Simulation summary

formula; symmetry; method; Reuss-averaged bulk modulus BR at 300 K (ML potential) [GPa]
TaNi2Te2; Pnma; a learned potential, Reuss's bound at 300 K, on a structure that the potential relaxed and DFT didn't; 41.2
Ru3Ir2ZnSi4; C2/m; a learned potential, Reuss's bound at 300 K, on a structure that the potential relaxed and DFT didn't; 258.8